Task: estimate the PBEsol result for BaSc2La in #123.
Answer: B0 25 GPa

Task: estimate the PBEsol result for LaZr2Ir2 in #139.
Answer: B0 136 GPa

Task: estimate the PBEsol result for Li2MnSnSe4 in #82.
Answer: B0 33 GPa

Q: What does PBEsol give for Hf2ZrZn3Al6 in C2/m?
A: The B0 is 114 GPa.